Calculated properties

[DFT-r2SCAN] wurtzite ZnO in P63mc, Ag on Zn's site next to a vacancy of Zn, net spin 1 μB at charge -2 and 0 μB at charge -3 (remark: the pair isn't bound at some charges; one charge would lose its carrier to a band): ΔQ (-2/-3) = 5.09 amu^½ Å, max. atomic displacement, -2/-3 = 0.52 Å
[DFT-HSE06] AlN (aluminum nitride), (Ti_{Al}–Be_{Al}) defect complex, charge +1, spin 1/2, about Cs symmetry, nucleus: Al with 4 N at 1.87 to 1.89 Å, 1.89 Å from the atom with the most spin (remark: the isotropic part lacks core polarization): isotropic component of the aluminum-27 hyperfine interaction = -27.7 MHz, ²⁷Al anisotropic hyperfine constant b (A∥ = a + 2b) = 1.13 MHz
[r²SCAN on HSE06 geometries] ZrSiO4 in I41/amd, La on Zr's site next to interstitial H, charge +1, spin 1/2, about C1 symmetry, nucleus: O with 1 Si at 1.68 Å, 1 Zr at 2.22 Å and 1 La at 2.58 Å, with the most spin (remark: this charge is never the stable one; in a test radical the isotropic part was over 25% off the all-electron value): isotropic ¹⁷O hyperfine constant A_iso = -66.2 MHz, ¹⁷O dipolar hyperfine coupling T (A∥ = a_iso + 2T) = -62.8 MHz
[r²SCAN+rVV10] bare W(110), surface W atom (bonded to 10 W, and to Ru of the adsorbate; 0.1 Å above the adsorbate-free surface's top heavy atom) beside the adsorbed product of the step Ru(dmbd)(CO)3 → Ru(dmbd)(CO)2* + CO* (dmbd = 2,3-dimethylbutadiene), coverage 0.88 per nm² (remark: the product may have lower forms): smallest bonded W–W distance = 2.69 Å, d_max(W–W) = 3.29 Å, surface–adsorbate W–Ru bond length = 2.72 Å
[r²SCAN with half a core hole] amorphous indium zinc oxide with an atomic In:Zn ratio of 1:3, O atom (of a hydroxyl; neighbours Zn at 1.91 Å (which has 4 O), In at 2.16 Å (5 O), In at 2.17 Å (6 O); H at 1.073 Å; 1.07 Å from the defect) at interstitial H (charge +1; as a hydroxyl; nearest metals Zn at 2.4 Å, Zn at 2.5 Å, In at 2.6 Å, In at 2.7 Å and In at 2.7 Å), spectrum broadened by 1 eV, photon energies calibrated using the experimental ZnO peak (remark: such values missed their lab check; a learned potential made the glass): O K-edge absorption onset at a cross section of 0.25 Mb = 532.98 eV, center of gravity of the O K-edge absorption from 528 to 548 eV = 540.39 eV, O K-edge XAS peak position (1st of 2 peaks) = 535.8 eV, energy position of oxygen K-edge XANES peak 2 of 2 = 542.5 eV
[r²SCAN+rVV10] uncovered (0001) face of ruthenium, band of the antisymmetric C-H stretch of CH3 bonded to N (2 modes per cell) at the reacting site before the step NMe2* → MeN=CH2* + H* (earlier: NMe2 is adsorbed alone), cell area 1.0 nm² (remark: not checked against measurements): IR intensity per cell with the field normal to the surface = 0.0 km/mol
[HSE06 at r²SCAN's lattice] HfO2 (hafnium dioxide) in Pca21, #29, C_{O} defect, charge +2, at a 4-fold site of O, C1 symmetry, local vibrational mode: the 2nd highest of 2, an asymmetric O-C-Hf stretch (remark: its lab check passed, but had no case like this; may lie within the host's longitudinal optical band): harmonic vibrational wavenumber = 867 cm^-1
[DFT-r2SCAN] P63mc 4H-SiC with 1.56% substitution of Si by Zn (7.6×10²⁰ cm⁻³), ordered array of neutral impurities on hexagonal (h) sites, 4 nearest-neighbor C, pure host's r2SCAN lattice, local symmetry 3m, spin-orbit coupling neglected (remark: not checked against measurements; another form is close in energy, and other methods may prefer it): band velocity relative to the undoped band's, corrected for the dopant array's band folding, valence band, at the level one hole per dopant would reach = 0.89, retained unfolding weight (valence band, at the level for 1 hole per dopant) = 65 %, share of the band on Zn in the valence band at the level that one hole per dopant would reach = 4.1 %, share of the band on the replaced atom before doping, valence band, at the level that one hole per dopant would reach = 0.4 %
[DFT-HSE06] InGaZnO4 (IGZO) in P2/m, #10, (V_{Ga}–W_{In}) defect complex, cation-ordered model, 6-fold O-coordinated In site, mean neighbour distance 2.19 Å, spin moment 1 μB at charge +1 and 0 μB at charge 0, higher-energy local minimum at charge +1 (remark: the same atoms are lower as another defect; the carrier changes its orbital on the way; such barriers missed their lab check, and real ones can be far lower): ΔEb for electron capture, q = +1 (classical, from potential energy curves along the configuration coordinate) = 0.18 eV, Marcus barrier for electron capture in charge state +1 = 0.34 eV, ΔEb for h⁺ capture (Marcus), initial charge state 0 = 0.00 eV
[r²SCAN with semicore states] amorphous indium gallium zinc oxide with an atomic ratio of In:Ga:Zn = 10:1:1, O atom (bonded to 3 In at 2.00 to 2.12 Å), undefected host, quenched structure no. 7 (remark: such values missed their lab check; a learned potential made the glass): NQCC C_Q for ¹⁷O = 4.77 MHz
[DD-PBE0 on HSE06 geometries] GaN (gallium(III) nitride), (Fe_{Ga}–B_{Ga}) defect complex, charge -1, spin 2, about C1 symmetry, nucleus: Ga with 4 N at 1.91 to 2.00 Å, 3.09 Å from the atom with the most spin (remark: the isotropic part lacks core polarization): A_iso(⁶⁹Ga) = 5.58 MHz, anisotropic part (A∥ − a_iso)/2 of the ⁶⁹Ga hyperfine interaction = 0.60 MHz
[DFT-HSE06] rhombohedral lanthanum aluminum oxide, (N_{O}–N_{O}) defect complex, ground-state configuration in each charge state (remark: rough, as the host's stress is far from linear; the supercell may bias an open shell's anisotropy; not checked against measurements): hydrostatic strain-induced shift in formation energy for charge state q = +2 at ΔV/V = -1.5%, with EF at the valence band maximum = 189 meV, hydrostatic strain-induced shift in formation energy for charge state q = +2 at ΔV/V = +1.5%, with EF at the valence band maximum = -193 meV, strain-induced shift in formation energy under +2% in-plane biaxial strain on (001), q = +2, EF = E_VBM = -354 meV, strain-induced shift in formation energy for the lowest-energy defect orientation, uniaxial stress along [100], -1% strain, q = +2, EF = E_VBM = 190 meV, strain-induced shift in formation energy for the lowest-energy defect orientation, uniaxial stress along [100], +1% strain, q = +2, EF = E_VBM = -2 meV
[G0W0@ωB97X-D3(BJ)//ωB97X-D3(BJ)] gaseous Fe(CO)3(SMe2), name: tricarbonyl(dimethyl sulfide)iron (remark: not checked against measurements; a ground state's spin is unsure): IE of occupied level 7, numbered from the top with degenerate levels merged = 10.6 eV, IE of occupied level 8, numbered from the top with degenerate levels merged = 12.6 eV, IE of occupied level 9, numbered from the top with degenerate levels merged = 12.7 eV, IE of occupied level 10, numbered from the top with degenerate levels merged = 13.7 eV, IE of occupied level 11, numbered from the top with degenerate levels merged = 13.8 eV, IE of occupied level 12, numbered from the top with degenerate levels merged = 14.0 eV
[HSE06 ΔSCF on HSE06+D3(BJ) geometries] single-layer WS2 with an amorphous HfO2 overlayer, W atom (bonded to 5 S at 2.37 to 2.41 Å; 2.4 Å from the defect's centre; 3.0 Å into the monolayer WS2 from the other interface) at an S vacancy (charge -1; spin moment 1 μB; 1.5 Å into the monolayer WS2 from the interface) in a stack (remark: atoms' shifts narrowly missed their lab check; one small model of the interface; the mean of any spin-split line): W 4f core-level shift vs. the average line in pristine monolayer WS2 = -0.93 eV
[HISS] Si dangling bond (backed by two Si and one O) with added H near the interface of Al-doped HfO2/SiO2 on Si(001), 0.5 Å from the bottom SiO2/Si(001) interface (interface 4), on the Si side (remark: one site in one model; a lower structure may be missing; the same calculation in HSE06 missed its lab check): energy released on binding a free H atom, with the defect in charge state 0 both before and after = 3.71 eV, E_bind (isolated H atom reference, EF = E_VBM(Si), > 0 if bound) = 3.32 eV, hydrogen binding energy referenced to the free atom for a Fermi level in the middle of the silicon band gap (positive when bound) = 3.71 eV, binding energy relative to an isolated H atom with the Fermi level at the Si conduction band minimum (positive = bound) = 3.71 eV
[B2GP-PLYP-D3(BJ)//ωB97X-D3(BJ)] gas-phase dissociative electron attachment e⁻ + P(SMe)3 → P(SMe)2 + SMe⁻ (remark: not checked against measurements): 0 K thermochemical threshold energy = 0.85 eV